Computed values

- bare monoclinic HfO2(-111), C atom (bonded to H and 2 C; one of 4 alike) of intact adsorbed benzotriazole, coverage 0.76 per nm²: r2SCAN ΔSCF on r2SCAN+rVV10 geometries (remark: not checked against measurements; at best metastable, as a reacted form is lower; less sure, as electrons probably drifted into a level that the hole pulls down) core-level C 1s binding-energy shift (relative to C bonded to H and 2 C in gaseous benzotriazole, a mean over 4 such atoms) 0.26 eV, final-state (screening) part of the C 1s shift (relative to C bonded to H and 2 C in gaseous benzotriazole, a mean over 4 such atoms) -1.15 eV
- InSb-I, bismuth-for-indium substitution: DD-RSH-CAM (remark: a further charge may be stable; a lower state may be missing; this method missed its lab check) most positive thermodynamically stable charge state 1 e
- interstitially incorporated Sn in amorphous Si2N2O, in charge state 0, mean value across supercells: r²SCAN (remark: not checked against measurements; a learned potential made the glass; the guest binds to a flaw of the glass in some cells; an electronic state is unsure) diffusion barrier for 10 Å of travel starting at the global-minimum site 4.44 eV
- amorphous InZnO_x (In/Zn = 1/1), Zn atom (bonded to 4 O at 1.91 to 2.21 Å), defect-free, melt-quenched sample 5: r²SCAN (remark: such values missed their lab check; a learned potential made the glass) C_Q(⁶⁷Zn) 36.3 MHz, quadrupolar asymmetry 0.71
- CH3CH2O on Ru(0001) with 1.3 cod nm⁻² preadsorbed, 1.59 nm² cell, cod: 1,5-cyclooctadiene: rev-vdW-DF2 net atoms-in-molecules (AIM) charge of the adsorbate -0.51 e, adsorption-induced work function change -0.25 eV, wavenumber of the stiffest harmonic adsorbate mode 3001 cm^-1
- intermediate formed when Pt(CH2CHCH2)2 undergoes gas-phase ligand exchange with BH3 to yield PtH(CH2CHCH2) and BH2CH2CHCH2, S = 0, new bonds formed and old bonds not yet broken: PBE0-D3(BJ)//ωB97X-D3(BJ) (remark: not checked against measurements) H(298 K) − ΣH(free reactants, 298 K) -122.9 kJ mol⁻¹
- gaseous WH2Cl2, name: dichlorodihydridotungsten: G0W0@ωB97X-D3(BJ)//ωB97X-D3(BJ) (remark: not checked against measurements) binding energy of the occupied level numbered 7 from the HOMO, degenerate sets counted once 12.7 eV, binding energy of the occupied level numbered 8 from the HOMO, degenerate sets counted once 12.7 eV, binding energy of the occupied level numbered 9 from the HOMO, degenerate sets counted once 13.0 eV, binding energy of the occupied level numbered 10 from the HOMO, degenerate sets counted once 13.0 eV, binding energy of the occupied level numbered 11 from the HOMO, degenerate sets counted once 13.3 eV, binding energy of the occupied level numbered 12 from the HOMO, degenerate sets counted once 13.8 eV
- cassiterite (SnO2), cobalt-for-tin substitution, charge 0, spin 1/2, about D2h symmetry, nucleus: Sn with 6 O at 2.06 to 2.09 Å, 3.68 Å from the atom with the most spin, mean of 4 alike: DD-PBE0 on HSE06 geometries (remark: the isotropic part lacks core polarization) a_iso(¹¹⁹Sn) -44.8 MHz, anisotropic part (A∥ − a)/2 of the ¹¹⁹Sn hyperfine interaction -0.28 MHz
- NbN (space group Fm-3m), shear plane (111), shear direction [-1-12], remaining stresses zero: GGA-PBEsol (remark: in r2SCAN the structure is unstable, or nearly so, even before it's strained) shear force per unit deformed area at 1.4% shear strain 2.03 GPa, shear force per unit deformed area at 3.5% shear strain 5.46 GPa, shear force per unit deformed area at 7% shear strain 11.5 GPa, shear force per unit deformed area at 10.5% shear strain 16.7 GPa, shear force per unit deformed area at 14% shear strain 20.3 GPa, shear force per unit deformed area at 17.5% shear strain 22.2 GPa
- 2D GeSe (monolayer, SnS prototype), at +4% strain along the armchair axis with the other axis held, in a form that is relaxed from a start with the two planes slid opposite ways, and the metals close together between the chalcogens, on the polar form's lattice: GGA-PBEsol (remark: not checked against measurements) total energy minus that of the polar form 36.46 meV per 4-atom cell
- ordered GeSe0.25S0.75 (space group P-1), interstitial silicon atom, ordered alloy: HSE (remark: a lower state may be missing; a further charge may be stable; this method missed its lab check) lowest stable net charge -2 e
- Ga3AlP4 (space group P-43m), As on Ga's site, an ordered alloy: G0W0@r2SCAN + r2SCAN relaxation energies (remark: not converged with the cell's size; not checked against measurements) trap level E_t − E_v (+1/+2) 0.90 eV, trap level E_t − E_v (0/+1) 1.31 eV
- low-cristobalite SiO2(101) carrying 4.9 single (Q³) SiOH groups per 100 Å², reaction O-Zr(NEtMe)3* + NH2 → O-Zr(NEtMe)2(NMeCHMe)* + NH3 (hydrogen abstraction by a radical; following O-H* + Zr(NEtMe)4 → O-Zr(NEtMe)3* + HNEtMe; the grafted Zr is bonded to one O and one OH of the surface), simulation box cross-sectional area: 1.63 nm2: rev-vdW-DF2//r2SCAN+rVV10 (remark: not checked against measurements; no other adsorption site was searched) ΔE_ads of the pre-reaction complex (negative when bound) -0.29 eV
- In-Ga-Zn oxide (amorphous, 1:4:1 metal atomic ratio), O atom (bonded to 3 Ga; 2.66 Å from the defect) at interstitial H (charge -1; as a hydroxyl; nearest metals Ga at 2.4 Å, Zn at 2.4 Å, Ga at 2.5 Å, Ga at 2.5 Å and In at 2.8 Å): r²SCAN (remark: such values missed their lab check; a learned potential made the glass; metals trap two of the electrons, and in HSE06 such forms are almost never as stable as charge +1) ¹⁷O quadrupolar coupling constant C_Q 6.05 MHz, quadrupolar asymmetry 0.30
- β-Si3N4(0001) with NH2 and NH coverages of 6.0 and 6.0 nm⁻², band of the antisymmetric N-H stretch of weakly hydrogen-bonded NH2 bonded to Si (2 modes per cell) at the reacting site after the step Ru(dmbd)(CO)3 → Ru(dmbd)(CO)2* + CO (dmbd = 2,3-dimethylbutadiene), computational cell 1.5 nm² in area: GGA-PBEsol (remark: the product may have lower forms) mean bond length ⟨r⟩ of the stretching bonds 1.021 Å
- gas-phase dissociative electron attachment e⁻ + VH(NHMe)3 → V(NHMe)3⁻ + H: B2GP-PLYP-D3(BJ)//ωB97X-D3(BJ) (remark: not checked against measurements) thermodynamic energy threshold E_thr at 0 K 2.21 eV